Computed values

According to rev-vdW-DF2, the sublimation La2(C4H14NSi2)6(s) → La2(C4H14NSi2)6(g) (C4H14NSi2 has SMILES C[SiH](C)[N-][SiH](C)C) (crystal of discrete molecules packed in P-1, 2 f.u. in the primitive cell) (remark: this method missed its lab check on differences between like compounds) has a ZPE correction to the sublimation energy of -4.3 kJ mol⁻¹.
At the rev-vdW-DF2 level, the reaction (1/2) Mo2Cl10(cr) → MoCl5(g) (crystal of discrete molecules packed in P21/c, 4 f.u. in the primitive cell) (remark: this method missed its lab check on differences between like compounds; the crystal's electronic state is unsure) shows a ZPE correction to the sublimation energy of -2.2 kJ mol⁻¹.
At the rev-vdW-DF2 level, solid-phase Au(PCl3)Cl (crystal of discrete molecules packed in P21/c, 4 f.u. in the primitive cell) (remark: this method missed its lab check on differences between like compounds) shows a ZPE correction to the sublimation energy of -1.7 kJ mol⁻¹.